Calculated properties

Within r2SCAN, HfZrGe (P-62m) is found to have a calculated band gap Eg of 0.00 eV.

Within HSE06, triclinic C18H30CoN8O10 (#2) is found to have a calculated band gap Eg of 3.57 eV.

Within r2SCAN+rVV10, Mg(ClO2)2·6H2O (P42/nmc) is found to have a calculated band gap Eg of 3.71 eV.

Within HSE06, trigonal Al2EuSi2O8 (#165) is found to have a calculated band gap Eg of 2.97 eV.

Within HSE06, CaSbCl6 (C2/m) is found to have a calculated band gap Eg of 0.91 eV.

Within HSE06, USiAsO (Pmmn) is found to have a calculated band gap Eg of 0.00 eV.

tetragonal SnSb4O12 (#139) was studied in HSE06, where its calculated band gap Eg equals 2.54 eV.

orthorhombic WIrCsO6 (#74) was studied in r2SCAN, where its calculated band gap Eg equals 0.00 eV.